Simulation summary

HfZrAg (space group I4mm, #107), point defect Ti(Zr), 1-in-9 replacement | r2SCAN | lattice constant a: 3.221 Å | lattice constant c: 11.95 Å | mean distance from the doped site to its 12 nearest neighbours: 3.078 Å | change in volume per atom: -1.022 %
AgCoF₄ (space group P2/m, #10), point defect Ni(Co), 1-in-4 replacement | PBEsol | lattice constant a: 5.076 Å | lattice constant b: 3.090 Å | lattice constant c: 5.101 Å | mean distance from the doped site to its 6 nearest neighbours: 1.919 Å | change in volume per atom: -1.321 %
CsRbLi₄Sb₂ (space group Pmm2, #25) | r2SCAN | lattice constant a: 4.804 Å | lattice constant b: 7.470 Å | lattice constant c: 6.905 Å
Y2Co4GaGe3 (space group C222) | r2SCAN | lattice constant a: 5.629 Å | lattice constant b: 5.638 Å | lattice constant c: 9.755 Å
La6Sb2AsTe3 (space group P-1) | r2SCAN | lattice constant a: 4.557 Å | lattice constant b: 9.191 Å | lattice constant c: 10.25 Å
Cr₅Mn (space group C2/m, #12) | PBEsol | lattice constant a: 8.859 Å | lattice constant b: 2.804 Å | lattice constant c: 5.609 Å | density: 7.913 g/cm³ | mean distance to the nearest neighbour: 2.419 Å | β of the conventional cell: 108.5 °
HfSe (space group I41md) | r2SCAN | lattice constant a: 3.543 Å | lattice constant c: 12.27 Å | density: 11.11 g/cm³ | mean distance to the nearest neighbour: 2.705 Å | mean distance from Se to its 6 nearest neighbours: 2.706 Å
VPd3 (space group Pm-3m), La substituting for V, 1 in 8 | r2SCAN | lattice constant a: 3.920 Å | mean distance from the doped site to its 12 nearest neighbours: 2.884 Å
Cs₂MgI₄ (space group I4/mmm, #139) | HSE06 | lattice constant a: 5.892 Å | lattice constant c: 18.95 Å | density: 4.027 g/cm³ | mean distance to the nearest neighbour: 3.204 Å | mean distance from Cs to its 9 nearest neighbours: 4.054 Å
SrIrCuZn (space group R3m, #160) | r2SCAN | lattice constant a: 4.315 Å | lattice constant c: 15.78 Å
Pb₂CdSnTe₄ (space group P2/m, #10), point defect As(Te) (next to 1 Cd, 3 Pb and 2 Sn), doped with 6.25% arsenic | r2SCAN (remark: doubtful: the cells may differ in a second way, such as a distortion that only some of them made, so their differences needn't come from the stated change) | lattice constant a: 7.893 Å | lattice constant b: 4.403 Å | lattice constant c: 7.986 Å | change in volume per atom: -0.175 %
MoNiAl₁₀ (space group R3̄, #148), point defect Co(Ni), 1-in-4 replacement | r2SCAN | lattice constant a: 4.886 Å | lattice constant c: 25.94 Å | mean distance from the doped site to its 12 nearest neighbours: 2.725 Å | change in volume per atom: -0.351 %